At the r2SCAN+rVV10 on rev-vdW-DF2 geometries level, an ordered monolayer of the thiol C7H8S (R-SH → RS* + H*, R = benzyl, H* on a surface anion) on clean α-Al2O3(0001) surface (Γ = 5.11 molecules nm⁻², 2/cell) (remark: not checked against measurements) shows an energy change per molecule on reaction of the gas with the uncoated surface (negative if energy is released) of -1.90 eV.